First-principles data

| Compound | Space group | Case | Functional | Result | experimental value |
|---|---|---|---|---|---|
| PtSbP | Pbca | - | HSE06+D3 | E_form -0.67 eV per atom | - |
| tetragonal Al₂PN | I4̄2d, #122 | - | DFT (r2SCAN) | volume 14.7 Å^3/atom | - |
| Ba4ZrO6 | R-3c | - | r²SCAN0 | volume 18.2 Å^3/atom | - |
| orthorhombic cadmium zinc sulfide (Cd₂ZnS₃) | Cmc2₁, #36 | - | hybrid DFT (HSE06) | calculated E_gap 2.54 eV | - |
| monoclinic LiAsO₃ | C2/c, #15 | - | DFT (r2SCAN) | K0 53 GPa | - |
| O-form P₂O₅ | - | - | Boltzmann equation in the hybrid HSE06 | off-diagonal fraction κOD/κL at 300 K from phonon Boltzmann transport at the HSE06 level 10.78 %; lattice thermal conductivity anisotropy ratio κ_max/κ_min at 300 K (BTE, HSE06) 2.02; lowest principal lattice thermal conductivity (LTC) at 300 K from an HSE06 phonon BTE calculation 2.65 W m-1 K-1; average phonon broadening relative to mode frequency at 300 K from the BTE with the HSE06 hybrid functional 2.09 %; κl,avg (HSE06, T = 300 K) 3.75 W m-1 K-1 | - |
| trigonal lithium zinc indium fluoride (LiZnInF₆) | P321, #150 | - | perturbation theory (r²SCAN) | electronic dielectric constant supplied to AMSET 2.3 | - |
| monoclinic indium selenide (In₂Se₅) | C2/c, #15 | - | HSE06+D3 | calculated E_gap 1.90 eV | - |
| orthorhombic AlSbO₃ | Pcca, #54 | - | hybrid DFT (HSE06) | net magnetization 0.00 μB per atom | - |
| orthorhombic InAsO₄ | Cmcm, #63 | - | DFT (r2SCAN) | aa component of the lattice thermal conductivity tensor at 300 K (BTE with r2SCAN force constants) 13.12 W m-1 K-1; κ_lat,b (300 K, BTE, r2SCAN) 7.16 W m-1 K-1; lattice thermal conductivity κL in the c direction at 300 K from the phonon BTE with the r2SCAN functional 9.74 W m-1 K-1; r2SCAN BTE mean free path Λ50 at 50% thermal conductivity accumulation at 300 K 58.5 nm; average lattice thermal conductivity κL at 300 K without isotope scattering (Boltzmann transport equation, r2SCAN) 10.01 W m-1 K-1; proportion of heat-carrying phonon scattering due to four-phonon interactions in an r2SCAN BTE calculation at 300 K 5.4 % | - |
| CrGeSbO6 | P42nm | - | r²SCAN+U | K0 233 GPa | - |
| monoclinic indium aluminum nitride (In₃AlN₄) | Cm, #8 | - | DD-RSH-CAM with spin-orbit coupling | calculated bandgap difference (lowest direct − fundamental, DD-RSH-CAM) 0.00 eV | - |
| tetragonal intermetallic Sc₂PdAl | P4/mmm, #123 | - | DFT (r2SCAN) | Fermi velocity (RMS average) 5.41 10⁵ m/s; unscreened plasma frequency along a 4.28 eV; intraband plasma frequency for b-axis polarisation 4.28 eV; plasma frequency along the c axis 3.64 eV | - |
| rhombohedral intermetallic V₆Mo (213̄0) surface | R3̄, #148 | - | DFT (r2SCAN) | workfunction 3.97 eV | - |
| hexagonal intermetallic PrPtAl | P6̄2m, #189 | - | anisotropic Eliashberg theory in PBEsol | anisotropic Eliashberg Tc 0.8 K | - |
| orthorhombic erbium aluminum sulfide (Er₂AlS) | Cmcm, #63 | - | DFT (r2SCAN) | r2SCAN BTE mean free path Λ50 at 50% thermal conductivity accumulation at 300 K 66.2 nm; proportion of heat-carrying phonon scattering due to four-phonon interactions in an r2SCAN BTE calculation at 300 K 13.5 % | - |
| monoclinic cadmium zinc oxide (CdZn₂O₃) | Cc, #9 | (101) slab | DFT (r2SCAN) | surface formation energy 1.03 J m-2 | - |
| rhombohedral indium sulfide (InS) | R3m, #160 | - | HSE06+D3 | calculated E_gap 1.67 eV | InS (β, orthorhombic, Pnnm): band gap = 2.07 eV (indirect) |
| tetragonal scandium indium oxide (Sc₄In₂O) | I4/mmm, #139 | - | hybrid DFT (HSE06) | mass density 4.93 g cm⁻³; energy relative to the most stable decomposition products 55 meV per atom | - |
| YAsP4 | P21/m | - | DFT (r2SCAN) | net magnetization 0.00 μB per atom | - |
| monoclinic tantalum vanadium carbide (Ta₂VC₃) | C2/m, #12 | (131) slab | DFT (r2SCAN) | surface formation energy 1.57 J m-2 | - |
| rhombohedral barium bismuth niobium oxide (Ba₂BiNbO₆) | R3̄, #148 | - | DFT (r2SCAN) | volume 15.8 Å^3/atom | - |
| orthorhombic LaSb₃O₉ | Cmcm, #63 | - | hybrid DFT (HSE06) | calculated Eg^dir 3.51 eV; calculated SOC-corrected band gap 3.52 eV | - |
| tetragonal Zr₂SiSb₃ | P4̄m2, #115 | - | DFT (r2SCAN) | calculated E_gap 0.00 eV | - |